PBEsol, with the gap widened to HSE06's gives B$_{2}$AsP (space group I$\bar{4}$2d) (carriers: electrons) an electronic permittivity with the gap widened to HSE06's of 8.7 and a static permittivity with the gap widened to HSE06's of 8.8. PBEsol, with the gap widened to HSE06's predicts that Cd$_{3}$BeTe$_{4}$ (space group I$\bar{4}$2m) (carriers: electrons) has an electronic permittivity with the gap widened to HSE06's of 7.5 and a static permittivity with the gap widened to HSE06's of 10.8. PBEsol, with the gap widened to HSE06's gives half-Heusler ZrNiGe (carriers: holes) an electronic permittivity with the gap widened to HSE06's of 19.6 and a static permittivity with the gap widened to HSE06's of 24.6. PBEsol, with the gap widened to HSE06's predicts that molybdenum(VI) oxide-II has an electronic permittivity with the gap widened to HSE06's of 4.8 and a static permittivity with the gap widened to HSE06's of 15.0. PBEsol, with the gap widened to HSE06's gives beryllium diphosphide (BeP$_{2}$) (space group P2$_{1}$) (carriers: electrons) an electronic permittivity with the gap widened to HSE06's of 8.7 and a static permittivity with the gap widened to HSE06's of 9.1. PBEsol, with the gap widened to HSE06's predicts that LiNbIrGa (space group F$\bar{4}$3m) (carriers: electrons) has an electronic permittivity with the gap widened to HSE06's of 19.3 and a static permittivity with the gap widened to HSE06's of 32.6. PBEsol, with the gap widened to HSE06's predicts that Be2TeSe (space group I-42d) (carriers: holes) has an electronic permittivity with the gap widened to HSE06's of 6.3 and a static permittivity with the gap widened to HSE06's of 7.5. PBEsol, with the gap widened to HSE06's predicts that InAlO$_{3}$ (space group R3c) (carriers: electrons) has an electronic permittivity with the gap widened to HSE06's of 3.8 and a static permittivity with the gap widened to HSE06's of 12.8. PBEsol, with the gap widened to HSE06's gives Zn$_{5}$OS$_{4}$ (space group I$\bar{4}$) (carriers: holes) an electronic permittivity with the gap widened to HSE06's of 5.2 and a static permittivity with the gap widened to HSE06's of 8.9. PBEsol, with the gap widened to HSE06's gives ordered CuIn$_{0.5}$Ga$_{0.5}$O$_{2}$ (space group P$\bar{3}$m1) an electronic permittivity with the gap widened to HSE06's of 4.9 and a static permittivity with the gap widened to HSE06's of 9.4. PBEsol, with the gap widened to HSE06's gives tungsten sulfoselenide (WSeS) (space group P$\bar{6}$m2) (carriers: electrons) an electronic permittivity with the gap widened to HSE06's of 11.1 and a static permittivity with the gap widened to HSE06's of 11.2. PBEsol, with the gap widened to HSE06's predicts that zincblende cadmium selenide (space group F$\bar{4}$3m) (carriers: holes) has an electronic permittivity with the gap widened to HSE06's of 6.4 and a static permittivity with the gap widened to HSE06's of 10.2. PBEsol, with the gap widened to HSE06's predicts that WMoSe4 (space group P-6m2) (carriers: electrons) has an electronic permittivity with the gap widened to HSE06's of 11.5 and a static permittivity with the gap widened to HSE06's of 11.8. PBEsol, with the gap widened to HSE06's predicts that molybdenum sulfide selenide (MoSeS) (space group P6$_{3}$mc) (carriers: holes) has an electronic permittivity with the gap widened to HSE06's of 12.4 and a static permittivity with the gap widened to HSE06's of 12.7. PBEsol, with the gap widened to HSE06's predicts that TlHoSe$_{2}$ (space group R$\bar{3}$m) (remark: 4f levels left out) has an electronic permittivity with the gap widened to HSE06's of 7.6 and a static permittivity with the gap widened to HSE06's of 25.4. PBEsol, with the gap widened to HSE06's predicts that boron monoselenide (BSe) (space group P$\bar{3}$m1) (carriers: electrons) has an electronic permittivity with the gap widened to HSE06's of 6.7 and a static permittivity with the gap widened to HSE06's of 6.9.